[rVV10] C₆H₃Br₃ [C2/c]: volume = 15.8 Å³/atom
[r2SCAN+rVV10] K₇NaO₄ [Imm2]: calculated band gap = 0.97 eV